First-principles data

Q: What does r2SCAN give for Yb7Ni4InGe12 (space group P4/m)?
A: The resistivity times mean free path along worst axis is 36.6 ×10⁻¹⁶ Ω m² and the spin polarisation of current is 6 %.

Task: estimate the r2SCAN result for TiSmGe (space group #139).
Answer: resistivity times mean free path along worst axis 60.9 ×10⁻¹⁶ Ω m² and spin polarisation of current 68 %

Task: estimate the r2SCAN result for PtPd₇Mg₄ (space group #2).
Answer: resistivity times mean free path along worst axis 15.7 ×10⁻¹⁶ Ω m²

Task: estimate the r2SCAN result for YRh2B (space group P6222).
Answer: resistivity times mean free path along worst axis 25.8 ×10⁻¹⁶ Ω m²

Q: What does r2SCAN give for Ni₄Sc₂YGe₄ (space group #71)?
A: The resistivity times mean free path along worst axis is 39.8 ×10⁻¹⁶ Ω m².

Task: estimate the r2SCAN result for InPt₂U₂ (space group #127).
Answer: resistivity times mean free path along worst axis 27.7 ×10⁻¹⁶ Ω m²

Q: What does r2SCAN give for Ir₂Mg₂Si₃ (space group #12)?
A: The resistivity times mean free path along worst axis is 27.4 ×10⁻¹⁶ Ω m².

Task: estimate the r2SCAN result for NiPd7Pt4 (space group P-3m1).
Answer: resistivity times mean free path along worst axis 16.8 ×10⁻¹⁶ Ω m² and spin polarisation of current -4 %